DFT results

Task: estimate the r2SCAN meta-GGA result for Ta incorporated on the B sublattice in zinc-blende BP.
Answer: Bader charge of the Ta atom in charge state +2 1.54 e, Bader charge of the Ta atom in charge state +1 1.43 e and Bader charge of the Ta atom in charge state 0 1.21 e

Task: estimate the r2SCAN meta-GGA result for Ta on Sr's site in cubic SrTiO3 in Pm-3m.
Answer: Bader charge of the Ta atom in charge state +3 3.00 e

Q: What does r2SCAN meta-GGA give for Ta incorporated on the Zr sublattice in ordered Hf0.5Zr0.5O2 in Cmmm, No. 65 (remark: this charge state isn't settled)?
A: The Bader charge of the Ta atom in charge state -2 is 2.25 e and the Bader charge of the Ta atom in charge state -3 is 2.13 e.

Task: estimate the r2SCAN meta-GGA result for interstitial Ta in α-Al2O3 in R-3c, No. 167 (remark: the guest may have taken a host atom's site).
Answer: Bader charge of the Ta atom in charge state +5 3.06 e and Bader charge of the Ta atom in charge state +4 2.59 e

Q: What does r2SCAN meta-GGA give for Ta on Y's site in rhombohedral YOF in R-3m?
A: The Bader charge of the Ta atom in charge state +2 is 3.01 e, the Bader charge of the Ta atom in charge state +1 is 2.59 e, the Bader charge of the Ta atom in charge state 0 is 2.14 e and the Bader charge of the Ta atom in charge state -3 is 0.96 e.